Relaxed structures from a DFT study of a Ga dangling bond (backed by two As and one O) near the interface of Al2O3 on cation-terminated In0.5Ga0.5As(001)

They can include metastable forms and reference structures, such as a clean host or a free molecule. Learned potentials proposed many of the starting structures, and made any amorphous part.

A reaction's end (Al58As48Ga28H4In28O99), relaxed in r2SCAN:
265
Lattice="11.849 0 0 0 11.7451 0 0.4268 0.5867 31.418" pbc="T T T"
In 6.535 5.639 0.021
In 0.478 0.114 0.07
Ga 9.103 3.139 0.098
O 7.894 10.602 0.135
Ga 2.676 3.313 0.244
In 11.437 6.613 0.274
In 6.147 0.066 0.461
Ga 2.926 9.172 0.865
Ga 8.989 9.282 0.858
As 4.402 4.743 1.518
As 7.668 1.814 1.662
As 10.275 4.712 1.661
As 1.703 1.67 1.831
As 1.565 7.467 1.831
As 7.553 7.471 1.752
As 10.569 10.78 1.892
As 4.444 10.63 2.013
In 0.072 3.223 3.125
In 5.947 3.274 3.083
Ga 9.045 0.369 3.231
Ga 3.127 6.085 3.194
Ga 8.907 6.076 3.248
In 6.024 8.966 3.293
In 0.107 9.116 3.324
Ga 3.031 0.351 3.401
As 1.717 4.636 4.639
As 7.665 10.542 4.63
As 4.49 1.799 4.723
As 10.338 1.84 4.719
As 7.55 4.629 4.698
As 4.362 7.59 4.738
As 10.324 7.571 4.68
As 1.715 10.547 4.799
In 6.066 0.246 6.14
In 0.127 6.127 6.124
Ga 8.989 9.074 6.138
In 11.919 0.311 6.171
Ga 3.07 3.218 6.164
Ga 8.952 3.227 6.19
In 6.008 6.136 6.179
Ga 3.058 9.08 6.236
As 1.704 1.754 7.634
As 4.418 4.668 7.65
As 10.357 4.683 7.621
As 7.617 7.628 7.623
As 10.34 10.542 7.619
As 4.454 10.555 7.644
As 7.624 1.725 7.65
As 1.685 7.596 7.652
Ga 3.069 0.276 9.091
Ga 8.993 0.255 9.105
In 6.023 3.2 9.115
In 11.944 3.21 9.11
Ga 3.063 6.134 9.102
Ga 9.002 6.158 9.074
In 6.024 9.075 9.125
In 11.925 9.075 9.103
As 7.638 4.701 10.548
As 1.684 10.553 10.546
As 4.427 1.731 10.579
As 10.362 1.718 10.576
As 1.689 4.699 10.57
As 4.437 7.571 10.579
As 10.362 7.578 10.584
As 7.637 10.532 10.581
In 6.066 0.287 12.042
Ga 3.055 3.227 12.005
Ga 9.007 3.236 12.002
Ga 3.026 9.044 11.976
Ga 8.979 9.028 12.031
In 11.958 0.256 12.069
In 6.066 6.141 12.083
In 11.976 6.146 12.099
As 4.426 10.483 13.378
As 1.679 1.813 13.486
As 7.648 1.819 13.481
As 10.389 4.635 13.541
As 4.428 4.661 13.5
As 10.338 10.476 13.481
As 1.703 7.65 13.565
As 7.669 7.585 13.588
Ga 3.097 12.007 14.745
In 5.982 9.092 14.947
Ga 9.001 12.02 14.854
In 5.981 3.188 15.007
Ga 3.102 6.145 14.971
In 11.956 3.212 15.108
Ga 9.064 6.074 15.052
In 11.833 9.003 15.063
As 1.667 10.674 16.215
As 4.496 1.484 16.335
As 7.463 10.784 16.284
As 10.417 1.514 16.46
As 7.718 4.494 16.5
As 1.767 4.732 16.491
As 4.584 7.481 16.477
As 10.397 7.467 16.676
Ga 2.958 9.011 17.42
Ga 8.771 9.154 17.487
Ga 3.064 2.933 17.618
Ga 8.908 2.724 17.937
In 6.66 6.381 17.894
In 0.481 0.458 18.017
O 1.538 8.013 18.152
In 6.074 0.402 18.27
In 0.477 6.213 18.311
O 7.348 8.248 18.352
O 1.618 2.139 18.578
O 7.85 1.484 18.917
O 4.331 3.358 18.935
H 9.728 3.541 18.987
O 2.842 10.028 19.087
O 8.767 10.196 19.12
H 9.19 5.022 19.442
O 3.312 6.031 19.529
O 8.976 5.971 19.473
O 4.325 0.728 19.596
Al 1.378 9.006 19.581
Al 7.232 9.338 19.75
O 5.743 10.298 19.681
O 0.705 4.638 19.764
Al 4.545 4.869 19.777
O 6.02 5.866 19.81
O 11.527 9.36 19.834
O 11.682 11.785 19.95
Al 1.156 2.973 20.062
Al 10.213 10.665 20.121
Al 4.051 10.815 20.147
H 9.214 6.248 20.369
O 11.823 6.984 20.488
Al 4.385 2.273 20.564
Al 8.032 1.498 20.736
O 11.484 2.517 20.832
O 6.293 2.232 20.886
Al 3.095 6.837 21.012
O 2.278 8.351 20.958
O 9.6 0.514 21.112
O 2.606 2.954 21.081
O 7.213 8.236 21.181
Al 0.479 5.526 21.255
Al 11.04 8.37 21.336
O 4.759 4.046 21.368
Al 6.2 6.744 21.365
O 9.62 9.564 21.41
O 8.591 3.128 21.479
Al 11.453 0.857 21.625
O 3.215 10.642 21.805
Al 6.709 3.719 21.898
O 7.368 11.952 21.913
Al 10.316 3.292 21.956
O 2.133 5.678 22.013
O 4.556 6.951 21.994
O 4.325 1.23 22.167
O 10.963 4.927 22.225
O 1.272 0.94 22.389
Al 3.087 4.093 22.436
O 6.941 5.467 22.356
O 9.89 7.382 22.419
Al 8.51 8.58 22.484
O 0.353 9.066 22.539
Al 2.175 9.273 22.478
Al 6.006 1.113 22.6
Al 9.004 11.516 22.801
Al 2.899 12.132 22.815
O 10.886 11.462 23.028
O 11.033 2.341 23.266
O 6.544 2.72 23.349
Al 10.288 6.05 23.489
O 1.625 3.757 23.61
O 2.9 8.117 23.64
O 4.18 4.761 23.699
O 8.572 9.985 23.662
Al 1.061 2.071 23.796
Al 3.826 6.573 23.809
O 7.63 7.708 23.822
Al 11.826 10.246 23.826
O 8.857 1.188 23.946
Al 7.272 6.013 24.05
O 1.809 10.349 24.077
O 8.96 5.194 24.239
O 6.188 0.479 24.369
O 2.82 1.299 24.359
O 11.769 6.376 24.43
Al 7.349 1.797 24.596
Al 1.202 5.121 24.725
O 5.314 6.83 24.721
Al 10.332 1.689 24.905
Al 2.42 8.996 25.103
Al 8.195 8.956 25.09
O 12.112 1.452 25.238
Al 5.058 4.637 25.241
O 6.814 4.793 25.248
O 11.036 9.567 25.24
O 2.648 5.955 25.251
O 6.374 9.557 25.385
O 9.493 7.573 25.544
Al 8.551 4.152 25.709
Al 11.423 7.781 25.705
O 10.254 3.368 25.787
Al 6.098 11.239 25.846
Al 3.713 1.46 25.884
Al 5.417 8.172 25.89
O 4.651 3.02 25.966
O 7.845 2.53 26.066
O 1.262 8.323 26.217
O 3.748 8.762 26.221
O 9.764 0.505 26.272
O 1.053 4.312 26.307
O 4.59 11.801 26.537
O 8.607 9.706 26.692
Al 10.3 10.514 26.703
Al 0.76 1.05 26.845
O 4.551 5.359 26.897
Al 2.639 5.109 27.019
O 11.157 6.57 27.048
O 2.415 1.489 27.126
Al 11.438 3.669 27.092
Al 9.392 6.657 27.05
O 6.586 7.478 27.077
O 12.113 11.177 27.067
O 6.964 12.056 27.203
O 8.735 5.05 27.254
Al 8.475 1.284 27.368
Al 2.618 8.097 27.601
Al 4.877 3.662 27.738
O 11.568 2.071 27.871
O 1.935 6.455 27.983
Al 7.641 8.843 28.031
Al 5.615 6.334 28.123
O 3.123 3.811 28.207
O 10.832 9.454 28.212
Al 12.123 6.208 28.448
O 4.181 7.557 28.41
O 6.061 9.714 28.434
Al 5.434 12.098 28.357
O 4.934 2.088 28.469
O 8.808 2.669 28.537
O 6.282 4.617 28.476
O 8.875 7.47 28.461
Al 12.225 10.412 28.623
Al 8.027 4.224 28.722
O 11.766 4.497 28.688
O 1.974 9.523 28.693
Al 3.101 1.952 28.761
O 9.254 12.052 28.819
O 3.728 11.899 29.147
Al 10.582 1.406 29.232
Al 5.206 8.566 29.431
Al 9.999 8.476 29.461
O 8.443 9.504 29.519
O 6.204 7.118 29.742
O 11.443 7.186 29.679
O 11.767 11.769 29.725
Al 3.037 10.472 29.768
Al 8.094 11.163 29.794
O 6.535 12.025 29.835
O 1.735 2.13 29.917
Al 0.653 3.537 30.023
O 8.338 4.754 30.436
O 10.904 2.677 30.568
O 4.192 9.379 30.588
H 4.14 3.255 30.687
O 1.504 4.651 31.07
O 10.466 8.816 31.18
O 2.15 10.778 31.254

A reaction's end (Al58As48Ga28H4In28O99), relaxed in r2SCAN:
265
Lattice="11.849 0 0 0 11.7451 0 0.4268 0.5867 31.418" pbc="T T T"
In 6.544 5.628 0.026
In 0.476 0.116 0.063
Ga 9.113 3.135 0.106
O 7.892 10.598 0.133
Ga 2.676 3.312 0.246
In 11.446 6.606 0.278
In 6.149 0.066 0.457
Ga 2.926 9.177 0.866
Ga 8.99 9.279 0.853
As 4.397 4.746 1.521
As 7.663 1.815 1.663
As 10.273 4.716 1.668
As 1.694 1.671 1.832
As 1.563 7.474 1.835
As 7.549 7.472 1.751
As 10.563 10.784 1.89
As 4.441 10.638 2.013
In 0.066 3.224 3.128
In 5.938 3.274 3.082
Ga 9.036 0.37 3.23
Ga 3.121 6.089 3.195
Ga 8.899 6.08 3.25
In 6.016 8.969 3.289
In 0.097 9.12 3.322
Ga 3.022 0.355 3.401
As 1.705 4.643 4.64
As 7.652 10.547 4.631
As 4.476 1.806 4.725
As 10.323 1.846 4.72
As 7.535 4.636 4.698
As 4.35 7.599 4.737
As 10.311 7.578 4.682
As 1.701 10.554 4.798
In 6.05 0.252 6.139
In 0.109 6.132 6.124
Ga 8.972 9.081 6.138
In 11.902 0.316 6.169
Ga 3.053 3.225 6.165
Ga 8.935 3.235 6.188
In 5.989 6.143 6.177
Ga 3.041 9.087 6.234
As 7.604 1.736 7.649
As 1.682 1.763 7.633
As 10.333 4.694 7.622
As 1.663 7.606 7.65
As 7.594 7.637 7.622
As 4.432 10.565 7.643
As 10.318 10.554 7.619
As 4.395 4.681 7.65
Ga 3.044 0.285 9.089
Ga 8.97 0.268 9.104
In 6.003 3.215 9.111
In 11.915 3.215 9.106
Ga 3.033 6.143 9.101
Ga 8.974 6.169 9.075
In 5.999 9.085 9.122
In 11.901 9.084 9.099
As 1.653 10.566 10.546
As 10.335 1.728 10.582
As 4.399 1.75 10.569
As 1.646 4.713 10.567
As 7.614 4.711 10.555
As 4.406 7.584 10.575
As 10.327 7.6 10.582
As 7.606 10.55 10.577
In 6.038 0.315 12.032
Ga 3.013 3.236 11.989
Ga 8.982 3.244 12.013
Ga 2.992 9.053 11.97
Ga 8.947 9.055 12.031
In 11.927 0.264 12.077
In 6.033 6.156 12.078
In 11.922 6.155 12.095
As 4.382 10.519 13.357
As 1.648 1.828 13.485
As 7.62 1.828 13.492
As 4.383 4.669 13.475
As 10.299 10.498 13.5
As 10.345 4.652 13.559
As 7.636 7.606 13.58
As 1.649 7.663 13.554
Ga 3.06 0.279 14.753
Ga 8.98 0.306 14.891
Ga 3.026 6.127 14.934
In 5.974 9.162 14.899
In 5.929 3.201 14.986
In 11.937 3.236 15.11
Ga 8.993 6.08 15.067
In 11.786 9.007 15.072
As 1.595 10.708 16.214
As 4.49 1.478 16.334
As 7.451 10.787 16.314
As 4.472 7.582 16.364
As 10.394 1.576 16.488
As 7.58 4.573 16.501
As 1.755 4.729 16.506
As 10.357 7.452 16.68
Ga 2.861 9.037 17.412
Ga 8.746 9.132 17.501
Ga 3.082 2.934 17.629
In 6.366 6.479 17.794
Ga 8.852 2.834 17.889
In 0.452 0.494 18.041
O 1.505 7.966 18.159
In 6.09 0.424 18.292
In 0.396 6.159 18.32
O 7.362 8.185 18.393
O 1.645 2.138 18.589
O 7.884 1.547 18.913
O 4.362 3.339 18.944
O 9.856 3.999 18.886
O 2.805 10.008 19.088
O 8.758 10.177 19.131
H 9.271 4.583 19.379
O 3.462 6.053 19.507
O 4.335 0.709 19.594
Al 1.354 8.949 19.596
H 8.863 6.548 19.68
O 5.732 10.268 19.672
O 0.846 4.66 19.792
Al 4.636 4.84 19.79
O 6.137 5.825 19.798
Al 7.226 9.321 19.767
O 11.507 9.334 19.837
O 11.697 11.758 19.962
Al 1.203 2.976 20.076
Al 10.216 10.653 20.129
Al 4.041 10.79 20.134
H 9.271 6.353 20.272
O 11.827 6.974 20.493
Al 4.407 2.247 20.579
Al 8.062 1.495 20.737
O 11.537 2.503 20.827
O 6.313 2.203 20.891
Al 3.162 6.825 20.993
O 2.299 8.315 20.955
O 9.621 0.512 21.109
O 2.653 2.931 21.1
O 7.222 8.239 21.206
Al 0.531 5.534 21.268
O 4.809 4.03 21.378
Al 6.25 6.725 21.364
Al 11.034 8.359 21.352
O 9.622 9.569 21.431
O 8.608 3.121 21.485
Al 11.474 0.852 21.632
O 3.222 10.622 21.795
Al 10.349 3.295 21.914
Al 6.742 3.697 21.907
O 7.394 11.929 21.904
O 2.197 5.679 22.008
O 4.607 6.945 21.994
O 4.352 1.192 22.171
O 11.004 4.925 22.22
O 1.294 0.923 22.393
Al 3.122 4.083 22.444
O 6.979 5.447 22.36
O 9.926 7.406 22.481
Al 8.523 8.573 22.506
O 0.376 9.063 22.528
Al 2.194 9.252 22.47
Al 6.034 1.086 22.601
Al 9.023 11.496 22.8
Al 2.917 12.108 22.823
O 10.903 11.452 23.031
O 11.05 2.333 23.244
O 6.564 2.697 23.352
Al 10.323 6.034 23.488
O 1.645 3.756 23.604
O 2.923 8.106 23.639
O 4.208 4.753 23.7
O 8.581 9.977 23.682
Al 1.082 2.067 23.788
Al 3.844 6.562 23.799
O 7.636 7.695 23.837
Al 11.848 10.237 23.823
O 8.875 1.174 23.943
Al 7.32 5.992 24.047
O 1.833 10.339 24.073
O 8.995 5.182 24.242
O 6.214 0.458 24.37
O 2.842 1.299 24.356
O 11.796 6.365 24.437
Al 7.37 1.78 24.6
Al 1.224 5.109 24.733
O 5.313 6.804 24.745
Al 10.352 1.681 24.89
Al 8.206 8.944 25.104
Al 2.44 8.985 25.102
O 12.13 1.45 25.229
O 11.056 9.558 25.238
Al 5.08 4.668 25.25
O 6.842 4.789 25.252
O 2.672 5.939 25.256
O 6.384 9.543 25.398
O 9.506 7.568 25.559
Al 8.576 4.14 25.712
Al 11.438 7.773 25.707
O 10.274 3.356 25.781
Al 6.11 11.227 25.85
Al 3.73 1.471 25.883
Al 5.428 8.156 25.9
O 4.666 3.034 25.969
O 7.864 2.519 26.069
O 1.28 8.315 26.216
O 3.762 8.758 26.226
O 9.783 0.497 26.268
O 1.071 4.302 26.313
O 4.605 11.807 26.536
O 8.621 9.701 26.701
Al 10.316 10.507 26.7
Al 0.774 1.048 26.84
O 4.569 5.363 26.917
Al 2.656 5.105 27.025
O 2.428 1.493 27.123
Al 11.452 3.664 27.091
Al 9.409 6.649 27.059
O 11.174 6.564 27.052
O 6.602 7.471 27.09
O 12.129 11.174 27.065
O 6.977 12.049 27.204
O 8.762 5.036 27.259
Al 8.492 1.27 27.363
Al 2.631 8.096 27.604
Al 4.894 3.662 27.741
O 11.582 2.067 27.87
O 1.95 6.451 27.987
Al 7.656 8.834 28.039
Al 5.631 6.331 28.138
O 3.139 3.81 28.214
O 10.848 9.45 28.214
O 4.194 7.56 28.419
O 6.082 9.71 28.449
Al 5.444 12.101 28.353
O 4.946 2.089 28.471
O 8.843 2.658 28.54
O 6.305 4.61 28.481
Al 12.14 6.204 28.452
O 8.891 7.46 28.471
Al 12.236 10.416 28.624
Al 8.05 4.213 28.725
O 11.776 4.493 28.689
O 1.984 9.523 28.694
Al 3.111 1.954 28.759
O 9.26 12.04 28.815
O 3.738 11.899 29.145
Al 10.574 1.416 29.224
Al 5.218 8.566 29.441
Al 10.016 8.473 29.464
O 8.46 9.497 29.526
O 11.46 7.183 29.683
O 11.767 11.773 29.722
O 6.211 7.113 29.755
Al 3.047 10.474 29.768
Al 8.096 11.156 29.789
O 6.542 12.027 29.832
O 1.747 2.131 29.919
Al 0.66 3.534 30.023
O 8.35 4.745 30.44
O 10.912 2.676 30.573
O 4.2 9.382 30.594
H 4.147 3.252 30.698
O 1.506 4.652 31.071
O 10.474 8.809 31.187
O 2.154 10.782 31.251

A reaction's end (Al58As48Ga28H4In28O99), relaxed in r2SCAN:
265
Lattice="11.849 0 0 0 11.7451 0 0.4268 0.5867 31.418" pbc="T T T"
In 6.534 5.638 0.021
In 0.477 0.114 0.069
Ga 9.102 3.139 0.099
O 7.894 10.601 0.135
Ga 2.674 3.314 0.244
In 11.437 6.612 0.274
In 6.146 0.066 0.461
Ga 2.925 9.172 0.865
Ga 8.989 9.281 0.858
As 4.401 4.743 1.518
As 7.667 1.814 1.662
As 10.274 4.712 1.661
As 1.702 1.67 1.831
As 1.564 7.467 1.831
As 7.552 7.47 1.752
As 10.569 10.78 1.892
As 4.444 10.629 2.013
In 0.071 3.223 3.125
In 5.946 3.274 3.083
Ga 9.044 0.369 3.23
Ga 3.127 6.084 3.194
Ga 8.907 6.076 3.248
In 6.023 8.966 3.293
In 0.107 9.116 3.324
Ga 3.031 0.35 3.401
As 1.717 4.635 4.639
As 7.665 10.541 4.63
As 4.49 1.799 4.723
As 10.337 1.839 4.719
As 7.549 4.629 4.698
As 4.362 7.589 4.738
As 10.324 7.57 4.68
As 1.714 10.546 4.799
In 6.066 0.246 6.14
In 0.126 6.127 6.124
Ga 8.989 9.074 6.138
In 11.918 0.311 6.171
Ga 3.069 3.218 6.164
Ga 8.952 3.227 6.19
In 6.007 6.135 6.179
Ga 3.058 9.079 6.236
As 1.704 1.754 7.634
As 4.418 4.668 7.65
As 10.357 4.682 7.621
As 7.617 7.627 7.623
As 10.34 10.542 7.619
As 4.454 10.554 7.644
As 7.624 1.724 7.65
As 1.684 7.595 7.652
Ga 3.069 0.276 9.091
Ga 8.993 0.254 9.105
In 6.023 3.2 9.115
In 11.944 3.21 9.11
Ga 3.063 6.134 9.102
Ga 9.002 6.158 9.074
In 6.024 9.075 9.125
In 11.925 9.074 9.103
As 7.638 4.701 10.549
As 1.684 10.553 10.546
As 4.427 1.731 10.579
As 10.362 1.718 10.576
As 1.688 4.698 10.57
As 4.437 7.571 10.579
As 10.362 7.577 10.584
As 7.637 10.532 10.581
In 6.066 0.288 12.042
Ga 3.055 3.227 12.005
Ga 9.008 3.236 12.002
Ga 3.026 9.044 11.976
Ga 8.979 9.028 12.031
In 11.958 0.256 12.069
In 6.066 6.141 12.083
In 11.976 6.146 12.099
As 4.426 10.483 13.378
As 1.68 1.813 13.486
As 7.648 1.819 13.482
As 10.389 4.635 13.542
As 4.428 4.66 13.5
As 10.338 10.476 13.481
As 1.703 7.649 13.565
As 7.669 7.585 13.588
Ga 3.097 12.007 14.745
In 5.983 9.092 14.946
Ga 9.001 12.02 14.854
In 5.982 3.189 15.008
Ga 3.101 6.144 14.971
In 11.956 3.212 15.108
Ga 9.064 6.074 15.052
In 11.833 9.002 15.063
As 1.667 10.674 16.215
As 4.496 1.484 16.335
As 7.463 10.784 16.284
As 10.417 1.515 16.46
As 7.718 4.495 16.502
As 1.766 4.732 16.491
As 4.583 7.482 16.476
As 10.397 7.467 16.676
Ga 2.958 9.011 17.42
Ga 8.771 9.154 17.487
Ga 3.064 2.933 17.618
Ga 8.909 2.725 17.937
In 6.656 6.382 17.893
In 0.48 0.459 18.018
O 1.538 8.013 18.152
In 6.075 0.402 18.27
In 0.476 6.213 18.311
O 7.348 8.248 18.352
O 1.618 2.14 18.578
O 7.851 1.484 18.917
O 4.33 3.358 18.935
H 9.728 3.542 18.987
O 2.841 10.029 19.087
O 8.767 10.196 19.12
H 9.187 5.023 19.453
O 3.312 6.031 19.529
O 8.976 5.973 19.484
O 4.325 0.728 19.596
Al 1.378 9.006 19.581
Al 7.231 9.338 19.75
O 5.743 10.299 19.681
O 0.705 4.638 19.764
Al 4.545 4.87 19.777
O 6.019 5.867 19.81
O 11.527 9.36 19.834
O 11.682 11.785 19.951
Al 1.156 2.974 20.062
Al 10.213 10.665 20.121
Al 4.051 10.815 20.147
H 9.221 6.25 20.378
O 11.824 6.984 20.489
Al 4.385 2.273 20.564
Al 8.032 1.498 20.736
O 11.484 2.517 20.832
O 6.293 2.232 20.886
Al 3.095 6.837 21.012
O 2.278 8.351 20.958
O 9.6 0.514 21.112
O 2.606 2.954 21.081
O 7.212 8.237 21.181
Al 0.479 5.527 21.255
Al 11.04 8.37 21.336
O 4.759 4.046 21.368
Al 6.201 6.744 21.364
O 9.62 9.564 21.411
O 8.591 3.128 21.479
Al 11.453 0.857 21.626
O 3.215 10.643 21.805
Al 6.71 3.72 21.898
O 7.368 11.952 21.913
Al 10.316 3.292 21.956
O 2.134 5.678 22.013
O 4.556 6.951 21.994
O 4.325 1.231 22.167
O 10.963 4.928 22.225
O 1.272 0.94 22.389
Al 3.087 4.093 22.436
O 6.941 5.467 22.356
O 9.89 7.382 22.418
Al 8.51 8.58 22.484
O 0.353 9.066 22.539
Al 2.175 9.273 22.478
Al 6.006 1.113 22.6
Al 9.004 11.516 22.801
Al 2.9 12.132 22.815
O 10.886 11.462 23.028
O 11.034 2.341 23.266
O 6.544 2.72 23.349
Al 10.288 6.05 23.489
O 1.626 3.757 23.61
O 2.901 8.118 23.64
O 4.18 4.761 23.699
O 8.572 9.985 23.662
Al 1.061 2.071 23.796
Al 3.826 6.573 23.809
O 7.63 7.708 23.822
Al 11.826 10.246 23.826
O 8.856 1.188 23.946
Al 7.272 6.013 24.049
O 1.809 10.349 24.077
O 8.96 5.194 24.239
O 6.188 0.48 24.369
O 2.82 1.299 24.359
O 11.769 6.377 24.429
Al 7.348 1.797 24.596
Al 1.202 5.122 24.725
O 5.314 6.83 24.721
Al 10.332 1.689 24.905
Al 2.421 8.996 25.103
Al 8.195 8.956 25.09
O 12.112 1.452 25.238
Al 5.058 4.637 25.24
O 6.814 4.793 25.248
O 11.036 9.567 25.24
O 2.649 5.956 25.251
O 6.374 9.557 25.385
O 9.494 7.572 25.544
Al 8.551 4.152 25.709
Al 11.423 7.781 25.705
O 10.254 3.368 25.787
Al 6.097 11.239 25.846
Al 3.713 1.46 25.884
Al 5.417 8.172 25.89
O 4.651 3.02 25.966
O 7.845 2.53 26.066
O 1.262 8.323 26.217
O 3.748 8.762 26.22
O 9.764 0.505 26.272
O 1.053 4.312 26.306
O 4.59 11.801 26.537
O 8.607 9.706 26.692
Al 10.3 10.514 26.703
Al 0.76 1.05 26.845
O 4.551 5.359 26.897
Al 2.639 5.109 27.019
O 11.157 6.571 27.048
Al 9.392 6.657 27.05
O 2.415 1.49 27.126
Al 11.439 3.669 27.091
O 6.587 7.478 27.077
O 12.114 11.177 27.067
O 6.964 12.056 27.203
O 8.736 5.049 27.254
Al 8.475 1.283 27.368
Al 2.618 8.097 27.601
Al 4.877 3.662 27.738
O 11.568 2.071 27.871
O 1.935 6.455 27.983
Al 7.641 8.843 28.031
Al 5.616 6.334 28.123
O 3.124 3.811 28.207
O 10.832 9.454 28.212
Al 12.123 6.209 28.448
O 4.182 7.557 28.41
O 6.062 9.714 28.435
Al 5.434 12.098 28.357
O 4.934 2.088 28.469
O 8.81 2.669 28.537
O 6.283 4.617 28.475
O 8.876 7.469 28.461
Al 12.225 10.413 28.623
Al 8.028 4.224 28.722
O 11.766 4.497 28.688
O 1.974 9.523 28.693
Al 3.101 1.952 28.761
O 9.253 12.051 28.818
O 3.728 11.899 29.147
Al 10.58 1.407 29.232
Al 5.206 8.566 29.431
Al 10 8.476 29.461
O 8.443 9.504 29.519
O 6.204 7.118 29.742
O 11.443 7.186 29.679
O 11.766 11.77 29.724
Al 3.037 10.472 29.768
Al 8.093 11.163 29.793
O 6.535 12.025 29.834
O 1.735 2.131 29.917
Al 0.652 3.537 30.022
O 8.338 4.754 30.436
O 10.904 2.678 30.568
O 4.192 9.379 30.588
H 4.139 3.256 30.688
O 1.502 4.652 31.069
O 10.465 8.816 31.18
O 2.15 10.778 31.253
